Computed values

an O vacancy holding two H in amorphous In-Zn oxide (In:Zn = 1:3) by DD-PBE0 (remark: a learned potential made the glass; not checked against measurements; in r2SCAN it would probably ionise first at some sites; a larger cell would probably lower r2SCAN's barrier at most sites) → site-to-site standard deviation of the minimum single-hop activation energy for 2 M–H → H2 (q = 0) 0.42 eV
H-occupied O vacancy in amorphous Ga-Zn oxide with Ga:Zn = 2:1 by r2SCAN (remark: a learned potential made the glass; not checked against measurements) → σ over sites of the lowest single-hop barrier for metal-bonded H to hydroxyl, charge +1 0.31 eV, standard deviation over sites of the lowest single-hop migration barrier for H moving between metal atoms, charge state +1 0.64 eV
substitutional hydrogen on an oxygen site, H_O, in amorphous indium gallium zinc oxide (In:Ga:Zn = 1:1:2) by r2SCAN (remark: a learned potential made the glass; not checked against measurements) → σ over sites of the lowest single-hop barrier for metal-bonded H to hydroxyl, charge +1 0.30 eV, standard deviation over sites of the lowest single-hop migration barrier for H moving between metal atoms, charge state +1 0.71 eV
V_O defect in amorphous Ga-Zn oxide, Ga/Zn = 1/5 by r2SCAN (remark: a learned potential made the glass; not checked against measurements) → σ_sites of the minimum single-hop vacancy hopping barrier, q = +2 0.37 eV